According to PBEsol, Sb substituting for Ge in Ti4Si3Ge [Fmmm] (1 in 4) has an energy of substitution of 0.97 eV. According to WC, a substitutional boron impurity at the selenium site (3-fold site) in Chevrel-phase InMo6Se8 [R-3] (1 in 16) (remark: doubtful: it includes the strain energy of another functional's geometry) has an energy of substitution of 2.93 eV. According to LDA, a substitutional tin impurity at the gallium site in Al2GaInO6 [R3] (1 in 4) (remark: doubtful: it includes the strain energy of another functional's geometry) has an energy of substitution of 3.23 eV. According to SevenNet-l3i5 (machine-learned potential), a substitutional antimony impurity at the selenium site in NbS2Se2W [P-6m2] (1 in 8) (remark: doubtful: it includes the strain energy of another functional's geometry) has an energy of substitution of 1.41 eV.